Calculated properties

We ran r2SCAN+rVV10 on r2SCAN geometries on one impact of a neutral 50 eV Ar atom on rearranged form of amorphous Si3N4 with NH2 and NH (incident at 55° from the normal, on a line that passes 1.34 Å from H 2.4 Å below the top and 1.36 Å from N 3.0 Å below the top, slab at 0 K) (remark: not checked against measurements; one trajectory, not a mean; a learned potential made the glass) and found that its lasting energy change (of the relaxed slab and whatever left it, at rest, over the untouched slab and the free projectile) is 1.92 eV. We ran r2SCAN+rVV10 on r2SCAN geometries on one impact of a neutral 5 eV H atom on Br-terminated Si(100)-(2×1) (one Br per dimer atom) (incident along the normal, aimed at a point 0.1 Å from the highest Si atom, on a line that passes 0.77 Å from Br 2.1 Å above the top and 0.10 Å from Si at the top, slab at 0 K) (remark: not checked against measurements; a longer run might end differently; one trajectory, not a mean) and found that its lasting energy change (of the relaxed slab holding the H and whatever left it, at rest, over the untouched slab and the free projectile) is -0.78 eV. We ran DFT (r2SCAN) on one impact of a neutral 25 eV Ar atom on hydroxylated (1̄11) surface of monoclinic HfO₂, with 2.3 terminal and 2.3 bridging OH per nm² (incident along the normal, on a line that passes 0.89 Å from O 1.8 Å below the top and 1.97 Å from O 1.3 Å below the top, slab at 0 K) (remark: not checked against measurements; one trajectory, not a mean; too near zero to tell its sign) and found that its lasting energy change (of the relaxed slab and whatever left it, at rest, over the untouched slab and the free projectile) is 0.20 eV. When one impact of a neutral 25 eV Ar atom on clean amorphous InGaZnO₄ surface (incident along the normal, on a line that passes 1.57 Å from Ga 1.9 Å below the top and 1.76 Å from O 2.2 Å below the top, slab at 0 K) is calculated with DFT (r2SCAN) (remark: not checked against measurements; one trajectory, not a mean; a learned potential made the glass), the lasting energy change (of the relaxed slab holding the Ar and whatever left it, at rest, over the untouched slab and the free projectile) is 1.92 eV. We ran DFT (r2SCAN) on one impact of a neutral 25 eV Ar atom on α-quartz SiO₂(0001), geminal silanol density 9.7 nm⁻², loaded with 5.6 nm⁻² HCl (incident along the normal, on a line that passes 1.41 Å from Cl 2.6 Å above the top and 1.92 Å from H 2.7 Å above the top, slab at 0 K) (remark: not checked against measurements; a longer run might end differently; one trajectory, not a mean; too near zero to tell its sign) and found that its lasting energy change (of the relaxed slab and whatever left it, at rest, over the untouched slab and the free projectile) is 0.46 eV. We ran DFT (r2SCAN) on one impact of a neutral 35 eV Ar atom on Cl-covered Si₀.₅Ge₀.₅(100)(2×1) (two Cl per dimer, one on each atom) (incident along the normal, aimed at a point 0.1 Å from the middle of the widest gap between the top atoms, on a line that passes 1.85 Å from Ge 1.2 Å below the top and 0.23 Å from Ge 2.5 Å below the top, slab at 0 K) (remark: not checked against measurements; the slab is thin for this impact; one trajectory, not a mean) and found that its lasting energy change (of the relaxed slab and whatever left it, at rest, over the untouched slab and the free projectile) is 6.97 eV. When one impact of a neutral 25 eV Ar atom on Ge(100)-(2×1), with one Cl on each dimer atom (incident along the normal, on a line that passes 0.90 Å from Cl 2.0 Å above the top and 0.65 Å from Ge at the top, slab at 0 K) is calculated with DFT (r2SCAN) (remark: not checked against measurements; one trajectory, not a mean), the lasting energy change (of the relaxed slab and whatever left it, at rest, over the untouched slab and the free projectile) is 1.73 eV. When one impact of a neutral 15 eV He atom on bare W(100) surface (incident along the normal, on a line that passes 1.21 Å from W at the top and 1.58 Å from W at the top, slab at 0 K) is calculated with r2SCAN+rVV10 on r2SCAN geometries (remark: not checked against measurements; one trajectory, not a mean; too near zero to tell its sign), the lasting energy change (of the relaxed slab and whatever left it, at rest, over the untouched slab and the free projectile) is -0.11 eV.